Computed values

- SrMg2N2 (P-3m1): AFQMC on cohesion (with the RPA's size correction) cohesive energy by AFQMC 3.77 eV per atom, share of the cohesive energy that comes from correlation 48 %
- LiAs (P21/c): AFQMC on cohesion (with the RPA's size correction) cohesive energy by AFQMC 2.85 eV per atom, share of the cohesive energy that comes from correlation 53 %
- BC2P (I-42d): AFQMC on cohesion (with the RPA's size correction) cohesive energy by AFQMC 6.29 eV per atom, share of the cohesive energy that comes from correlation 33 %
- Sr<sub>2</sub>MgTeO<sub>6</sub> (I4/m, No. 87): AFQMC on cohesion (with the RPA's size correction) cohesive energy by AFQMC 4.94 eV per atom, share of the cohesive energy that comes from correlation 41 %
- indium(I) bromide (InBr) (Cmcm, No. 63): AFQMC on cohesion (with the RPA's size correction) cohesive energy by AFQMC 2.82 eV per atom, share of the cohesive energy that comes from correlation 47 %
- CsAgC2 (P4/mmm): AFQMC on cohesion (with the RPA's size correction) cohesive energy by AFQMC 4.36 eV per atom, share of the cohesive energy that comes from correlation 37 %
- Be<sub>2</sub>SiON<sub>2</sub> (I-4m2, No. 119): AFQMC on cohesion (with the RPA's size correction) cohesive energy by AFQMC 5.96 eV per atom, share of the cohesive energy that comes from correlation 30 %
- Ba<sub>3</sub>TeO<sub>4</sub>Cl<sub>2</sub> (Amm2, No. 38): AFQMC on cohesion (with the RPA's size correction) cohesive energy by AFQMC 4.71 eV per atom, share of the cohesive energy that comes from correlation 39 %
- anti-Ruddlesden–Popper Ca4As2O (I4/mmm): AFQMC on cohesion (with the RPA's size correction) cohesive energy by AFQMC 4.14 eV per atom, share of the cohesive energy that comes from correlation 36 %
- magnesium cyanamide (MgCN<sub>2</sub>) (R-3m, No. 166): AFQMC on cohesion (with the RPA's size correction) cohesive energy by AFQMC 5.40 eV per atom, share of the cohesive energy that comes from correlation 38 %
- BeBCN<sub>3</sub> (P1, No. 1): AFQMC on cohesion (with the RPA's size correction) cohesive energy by AFQMC 6.09 eV per atom, share of the cohesive energy that comes from correlation 32 %
- cubic perovskite lithium barium fluoride: AFQMC on cohesion (with the RPA's size correction) cohesive energy by AFQMC 5.03 eV per atom, share of the cohesive energy that comes from correlation 26 %
- bromine pentafluoride (BrF<sub>5</sub>) (I4, No. 79): AFQMC on cohesion (with the RPA's size correction) cohesive energy by AFQMC 1.77 eV per atom, share of the cohesive energy that comes from correlation 104 %
- Si2BON3 (P-62c): AFQMC on cohesion (with the RPA's size correction) cohesive energy by AFQMC 6.34 eV per atom, share of the cohesive energy that comes from correlation 32 %
- InI (Pm-3m): AFQMC on cohesion (with the RPA's size correction) cohesive energy by AFQMC 2.55 eV per atom, share of the cohesive energy that comes from correlation 53 %; vs observed: InI (Cmcm): cohesive energy 2.35 eV per atom
- AgCuIBr (R3m, No. 160): AFQMC on cohesion (with the RPA's size correction) cohesive energy by AFQMC 2.73 eV per atom, share of the cohesive energy that comes from correlation 48 %
- Li2SrGeTe4 (I-42m): AFQMC on cohesion (with the RPA's size correction) cohesive energy by AFQMC 3.28 eV per atom, share of the cohesive energy that comes from correlation 40 %
- Si<sub>2</sub>B<sub>2</sub>O<sub>7</sub> (C2, No. 5): AFQMC on cohesion (with the RPA's size correction) cohesive energy by AFQMC 6.53 eV per atom, share of the cohesive energy that comes from correlation 28 %
- zinc-blende beryllium sulfide: AFQMC on cohesion (with the RPA's size correction) cohesive energy by AFQMC 4.59 eV per atom, share of the cohesive energy that comes from correlation 27 %; vs observed: cohesive energy 200 kcal/mol (four-coordinate structure)
- CdSb2O6 (P-31m): AFQMC on cohesion (with the RPA's size correction) cohesive energy by AFQMC 4.10 eV per atom, share of the cohesive energy that comes from correlation 53 %
- RbF (Pm-3m): AFQMC on cohesion (with the RPA's size correction) cohesive energy by AFQMC 3.69 eV per atom, share of the cohesive energy that comes from correlation 34 %; vs observed: RbF (Fm-3m): cohesive energy 3.7 eV per atom (from formation heats)
- vacancy-ordered double perovskite cesium tellurium bromide: AFQMC on cohesion (with the RPA's size correction) cohesive energy by AFQMC 2.61 eV per atom, share of the cohesive energy that comes from correlation 49 %
- CsCl-type cesium iodide: AFQMC on cohesion (with the RPA's size correction) cohesive energy by AFQMC 2.89 eV per atom, share of the cohesive energy that comes from correlation 31 %; vs observed: cohesive energy 2.68 eV per atom
- NaSbBr<sub>6</sub> (R-3, No. 148): AFQMC on cohesion (with the RPA's size correction) cohesive energy by AFQMC 2.32 eV per atom, share of the cohesive energy that comes from correlation 54 %
- Be<sub>4</sub>SiN<sub>4</sub> (Pmm2, No. 25): AFQMC on cohesion (with the RPA's size correction) cohesive energy by AFQMC 5.50 eV per atom, share of the cohesive energy that comes from correlation 32 %
- Al<sub>2</sub>SiO<sub>2</sub>N<sub>2</sub> (P2<sub>1</sub>/m, No. 11): AFQMC on cohesion (with the RPA's size correction) cohesive energy by AFQMC 6.09 eV per atom, share of the cohesive energy that comes from correlation 32 %
- Li2SiO3 (Cmc21): AFQMC on cohesion (with the RPA's size correction) cohesive energy by AFQMC 5.50 eV per atom, share of the cohesive energy that comes from correlation 30 %
- Li<sub>2</sub>BeO<sub>2</sub> (Ibam, No. 72): AFQMC on cohesion (with the RPA's size correction) cohesive energy by AFQMC 4.86 eV per atom, share of the cohesive energy that comes from correlation 29 %
- lithium arsenide (Li<sub>3</sub>As) (P6<sub>3</sub>/mmc, No. 194): AFQMC on cohesion (with the RPA's size correction) cohesive energy by AFQMC 2.80 eV per atom, share of the cohesive energy that comes from correlation 40 %
- rock-salt rubidium hydride (Fm-3m, No. 225): AFQMC on cohesion (with the RPA's size correction) cohesive energy by AFQMC 1.84 eV per atom, share of the cohesive energy that comes from correlation 34 %; vs observed: cohesive energy 1.82 eV per atom
- beryllium phosphide (Be<sub>3</sub>P<sub>2</sub>) (P-4m2, No. 115): AFQMC on cohesion (with the RPA's size correction) cohesive energy by AFQMC 3.86 eV per atom, share of the cohesive energy that comes from correlation 37 %
- TeSeO<sub>6</sub> (R-3, No. 148): AFQMC on cohesion (with the RPA's size correction) cohesive energy by AFQMC 3.22 eV per atom, share of the cohesive energy that comes from correlation 81 %